1. SrSc₂HfO₆ (P4/mmm, No. 123): PW91 (remark: doubtful: it includes the strain energy of another functional's geometry) ΔHf -2.89 eV/atom
2. AgNiW₂O₈ (C2/c, No. 15): PBE+U ΔHf -1.72 eV/atom
3. Sr₂BiNbO₆ (Amm2, No. 38): r²SCAN+rVV10 ΔHf -2.57 eV/atom
4. In3GaAsSb3 (Pmm2): PBE+D4 (remark: doubtful: it includes the strain energy of another functional's geometry) ΔHf -0.04 eV/atom
5. Co₃Ag₃Ga₂ (Pmmm, No. 47): PBE ΔHf 0.15 eV/atom
6. manganese antimonate (P321, No. 150): PBE+U ΔHf -1.97 eV/atom
7. MnFe₂Ni (Pmmm, No. 47): PET-OMat-S (machine-learned potential) ΔHf 0.02 eV/atom
8. ZrSSe (P3m1, No. 156): PW91 (remark: doubtful: it includes the strain energy of another functional's geometry) ΔHf -1.48 eV/atom
9. WPt3SSe7 (P3m1): PET-OMat-S (machine-learned potential) (remark: doubtful: it includes the strain energy of another functional's geometry) ΔHf -0.33 eV/atom
10. Ge₅Si₂C₃ (Cm, No. 8): LDA (remark: doubtful: it includes the strain energy of another functional's geometry) ΔHf 0.55 eV/atom
11. WZrS₄ (P1, No. 1): PBE ΔHf -0.65 eV/atom
12. Co2NiAl (C2/m): PET-OMat-S (machine-learned potential) ΔHf -0.21 eV/atom
13. Re₂WTiTe₈ (Pm, No. 6): PET-OMat-S (machine-learned potential) (remark: doubtful: it includes the strain energy of another functional's geometry) ΔHf -0.15 eV/atom
14. InSn (Cmme): PBE ΔHf 0.03 eV/atom
15. ordered Zr₀.₂₅Ti₀.₇₅O₂ (C222, No. 21): LDA (remark: doubtful: it includes the strain energy of another functional's geometry) ΔHf -3.47 eV/atom
16. Ba2SnPbO6 (P4/mmm): PBEsol ΔHf -2.06 eV/atom
17. NaCu₇O₄ (C2/m, No. 12): PBE+D3(BJ) (remark: doubtful: it includes the strain energy of another functional's geometry) ΔHf -0.46 eV/atom
18. Mg₂ZnO₃ (Immm, No. 71): BLYP ΔHf -2.59 eV/atom
19. magnesium silicon nitride (P3m1, No. 156): PET-OMAD-S (machine-learned potential) ΔHf -0.96 eV/atom
20. cesium lead chloride (I4/mcm, No. 140): PBE ΔHf -1.58 eV/atom
21. WVS₂Te₂ (P3m1, No. 156): LDA (remark: doubtful: it includes the strain energy of another functional's geometry) ΔHf -0.58 eV/atom
22. LuCoTeSe (P3m1): PBEsol ΔHf -0.70 eV/atom
23. Y₆MoO₁₂ (R3̄, No. 148): PBE ΔHf -3.27 eV/atom
24. zinc silicon nitride (P6̄m2, No. 187): r²SCAN+D3(BJ) ΔHf 0.31 eV/atom